## a-Hf₀.₅Zr₀.₅O₂-coated a-SiO₂, Zr atom (bonded to 6 O at 1.99 to 2.58 Å; 5.7 Å into the amorphous Hf0.5Zr0.5O2 from the interface) in a stack
HSE06 ΔSCF results
remark: atoms' shifts narrowly missed their lab check; one small model of the interface
Zr 3d chemical shift from the average binding energy in the bulk-like region of the amorphous Hf₀.₅Zr₀.₅O₂: -0.04 eV